Computed values

PET-OMat-S (machine-learned potential) gives Hf2Mn3Ga in R-3m a bulk modulus B_0 of 153 GPa.
r2SCAN predicts that YCo3B2 in P6/mmm (remark: without LO-TO splitting) has a highest phonon wavenumber at q = 0 (without LO–TO splitting) of 601 cm^-1.
HSE06 predicts that rhombohedral Al₂Ga₃P₂Sb₃ in #160 has a calculated band gap E_g of 0.9 eV.
r2SCAN predicts that alpha-rhombohedral B (+2.25% strain applied along the [112̄0] axis) (remark: without LO-TO splitting) has a highest phonon wavenumber at q = 0 (without LO–TO splitting) of 1181 cm^-1.
GLLB-SC gives orthorhombic Ba₃SSe₂ in #71 a calculated band gap E_g of 4.2 eV.
PBEsol predicts that Ba3InO4F in I4/mcm (remark: doubtful) has a direction-averaged hole mass m_h (harmonic mean) of 2.278 m₀.
HSE06+D3(BJ) gives monoclinic PoCl in #12 an atomic volume of 29 Å³/atom.
r2SCAN+rVV10 predicts that rhombohedral Sr₂TeI₂ in #166 has a lowest zone-centre optic mode frequency (negative when imaginary) of 45.85 cm^-1.
r2SCAN predicts that ZnZrF6 in R-3 (remark: without LO-TO splitting) has a highest phonon wavenumber at q = 0 (without LO–TO splitting) of 660 cm^-1.
BLYP gives cubic BiAgSrBa in #216 (external pressure of 6 GPa) a lowest zone-centre optic mode frequency (negative when imaginary) of 68.57 cm^-1.
WC predicts that MgCdSi2P4 in I-4 (remark: doubtful: it includes the strain energy of another functional's geometry) has an E_form of -0.3 eV atom⁻¹.
r2SCAN+D3(BJ) predicts that CdSbO2F in P21/m (+0.5% biaxial strain in the (100) plane) (remark: without LO-TO splitting) has a highest phonon wavenumber at q = 0 (without LO–TO splitting) of 672 cm^-1.
r2SCAN gives tetragonal CaCsCl₃ in #127 a total (electronic + ionic) dielectric constant of 9.
WC gives MgCu2Zn4 in I4/mmm a DOS near E_F (about ±0.2 eV) of 0.306 states/eV per atom.
PBEsol gives tetragonal Pt₂FeMn in #119 an E_form of -0.2 eV atom⁻¹.
r2SCAN gives Rh2O3(II)-type Ga₂O₃ (-1% strain applied along the [001] axis) a lowest zone-centre optic mode frequency (negative when imaginary) of 139.0 cm^-1.
r2SCAN gives tetragonal TiSr₂O₃F₂ in #129 a total (electronic + ionic) dielectric constant of 18.
r2SCAN gives orthorhombic Co₂WTa₃ in #42 (-0.75% biaxial strain parallel to (001)) a lowest zone-centre optic mode frequency (negative when imaginary) of 91.49 cm^-1.
r2SCAN predicts that InAl4Sb4P in Cm has a m_e* of 0.29 m₀.
r2SCAN gives tetragonal MoWPbSrO₈ in #82 an atomic volume of 15 Å³/atom.
r2SCAN gives monoclinic CdAu₂GeSeSTe₂ in #8 a lowest zone-centre optic mode frequency (negative when imaginary) of -35.13 cm^-1.
PBEsol predicts that orthorhombic VZr₃N₄ in #25 has a bulk modulus B_0 of 271 GPa.
PBEsol predicts that cubic Na₂KSb in #225 has a calculated smallest valence-to-conduction band gap at the same k-point of 0.805 eV. In the lab, Na2KSb (Fm-3m) shows a band gap of 1.0 eV (cubic, p-type photocathode).
HISS+SOC predicts that tetragonal In₆ZnSiN₈ in #111 has a calculated band gap E_g of 1.6 eV.